Simulation summary

crystal; system; functional; remark; result
fluorine-passivated Si(100)-2×1 surface with one fluorine atom on each dimer atom; etch step CF3(g) → CF3 (on the site's neighbour Si), with none of the surface's bonds parted (the first reaction of CF3• near the Si-Si back bond of (*Si)2(*SiF)SiF), 1.18 nm² cell; r²SCAN+rVV10; so low a frequency is only rough; lower bound on the imaginary frequency of the transition state 124 cm^-1
[Cr(C2H3O2)(OH)(H2O)4]⁺ cation in water; "octahedral, quartet, ligand bound by 1 carboxyl O; ligand, in any protonation state: acetate"; ωB97M-V/SMD//B3LYP-D4 with no outer waters; -; "IAO charge on Cr 1.54 e; total IAO partial charge on acetate -0.57 e; mean q_IAO per H₂O ligand 0.15 e; q_IAO(OH ligand) -0.56 e; q_IAO(most positive H) 0.444 e; Cr spin population 2.91"
gallium(III) nitride; substitutional aluminum on the gallium site paired with substitutional boron on the gallium site, charge +1, spin 1/2, about Cs symmetry, nucleus: N with 1 Al at 1.89 Å and 2 Ga at 1.94 Å, with the most spin; HSE06 hybrid DFT; -; p-orbital spin population in the atom's PAW sphere 0.520 electrons
transition state for O penetration into the Sc-terminated ScSi(010) surface; axes c < a < b, the most weakly bound atom of an adsorbed layer of 10.3 O atoms/nm² (6 per cell), with the others left on the surface, between its most stable site up to 2.15 Å deep and that 2.15 to 4.3 Å deep; rev-vdW-DF2; the saddle leads to a state with a displaced host atom; "maximum displacement d_max of any host atom in response to all O in the supercell 1.78 angstrom; substrate distortion energy E_dist per cell from all oxygen atoms combined 5.85 eV"